DFT results

1. Nb3As2 in P4/m: r2SCAN meta-GGA formation energy -0.68 eV/atom
2. Zr₂CrIr₂CuGa₂ in No. 115: MACE-MPA-0 (machine-learned potential) formation energy -0.48 eV/atom
3. Ti₂RhNiAg₂Al₂ in No. 42: DFT (PBEsol) formation energy -0.34 eV/atom
4. RhPdNi2Si2 in P4mm: RPA@r2SCAN formation energy -0.61 eV/atom